We ran PBEsol on K2YO6Cl (space group Fm-3m) and found that its longitudinal wave velocity of the polycrystalline aggregate is 7.625 km/s, its isotropic aggregate V_S is 4.542 km/s and its Debye temperature from elastic constants is 655.4 K. We ran PBEsol on TiVGe₄ (space group No. 22) and found that its longitudinal wave velocity of the polycrystalline aggregate is 5.979 km/s, its isotropic aggregate V_S is 3.597 km/s and its Debye temperature from elastic constants is 482.0 K.